DFT results

Compound & Symmetry & System & Method & Remark & Result \\
\hline
AlTe (aluminium monotelluride) & R$\bar{3}$m & starting from the C2/m structure & r2SCAN+D3(BJ) & doubtful: two programs disagree under rev-vdW-DF2 & c-axis lattice thermal conductivity at 300 K 1.503 W/m·K \\
SrCa$_{2}$As$_{2}$ & P$\bar{3}$m1 & - & r2SCAN & - & harmonic average of the effective mass of holes over crystal directions 0.608 m_0; arithmetic mean of the Voigt and Reuss shear moduli 23.16 GPa; isotropic Young's modulus in the Voigt–Reuss–Hill (VRH) scheme 58.28 GPa; C11 74.16 GPa; C12 32.31 GPa \\
PtPdNi$_{2}$Si$_{2}$ & P4mm & - & PBEsol & - & basal-plane ρλ 24.76 10⁻¹⁶ Ω m²; ρ$_{0λ}$ along c 34.46 10⁻¹⁶ Ω m²; VRH Poisson's ratio 0.348; isotropic aggregate V$_{P}$ 5.530 km s⁻¹; aggregate shear-wave velocity V$_{S}$ 2.669 km s⁻¹; Debye temperature from elastic constants 385.2 K \\
PdAuCuSn2 & P3m1 & - & r2SCAN+rVV10 & - & electronic density of states near the Fermi level (within about 0.2 eV) 0.269 states/eV per atom \\
La4CuIn3 & Pmm2 & -1% uniaxial strain along [010] & HISS+SOC & - & cell volume per atom 31 A^3/atom \\
Ti7MnGe4 & C2/m & - & LDA & - & electronic density of states near the Fermi level (within about 0.4 eV) 0.726 states/eV per atom \\
Li3Lu2ScPt3Sn3 & Imm2 & - & PBEsol & - & cell volume per atom 17 A^3/atom \\
NbNiPt & C2/c & - & HSEsol & - & cell volume per atom 14 A^3/atom \\